DFT results

compound, space group, case, method, remark, result
MoS2Se2Ti, "P-6m2, #187", -, DFT (LDA), doubtful, DOS near EF (about ±0.4 eV) 0.391 states/eV per atom
TaNbSSe3, P3m1, -, PBE+D3(BJ), doubtful, DOS near EF (about ±0.4 eV) 0.666 states/eV per atom
dipotassium hexachlorotungstate (K2WCl6), "Fm-3m, #225", "Cs(K), site fraction 1/8", DFT (PBE), doubtful, DOS near EF (about ±0.4 eV) 0.781 states/eV per atom
Al4CuPt, "I422, #97", -, DFT (PBEsol), -, DOS near EF (about ±0.4 eV) 0.363 states/eV per atom
ordered Ta0.6Nb0.4C, "C2/m, #12", "Hf(Ta) (site 2 of 2), x_Hf = 11.1%", DFT (LDA), -, DOS near EF (about ±0.4 eV) 0.335 states/eV per atom
Si2CGe, P3m1, -, DFT (r2SCAN), -, DOS near EF (about ±0.4 eV) 0.212 states/eV per atom
AsIn3Sb2, "P3m1, #156", "Se(As), site fraction 1/4", LAK, -, DOS near EF (about ±0.4 eV) 0.110 states/eV per atom
Al5Ta3, "Pmmm, #47", "neutral V(Al) (site 3 of 4), 32-atom host supercell", DFT (PBE), -, DOS near EF (about ±0.4 eV) 0.497 states/eV per atom
InTl, "R-3m, #166", "Cd(Tl), x_Cd = 12.5%", WC, -, DOS near EF (about ±0.4 eV) 0.460 states/eV per atom
AlCu3, "P4/mmm, #123", -, DFT (PBEsol), -, DOS near EF (about ±0.4 eV) 0.292 states/eV per atom
Fe3Mn, "P4/mmm, #123", -, DFT (r2SCAN), -, DOS near EF (about ±0.4 eV) 0.617 states/eV per atom; spin polarization P close to the Fermi level 24.62 %; maximum local spin moment 2.632 Bohr magnetons
body-centered cubic columbium, -, -, DFT (r2SCAN), doubtful, DOS near EF (about ±0.4 eV) 1.348 states/eV per atom